First-principles data

## KYCd2Cl8 (Cm)
HSE06@PBE results
computed band gap Eg: 4.48 eV

## O3-NaScO2, under biaxial strain of +1.5% in the (0001) plane
PBEsol results
computed band gap Eg: 4.02 eV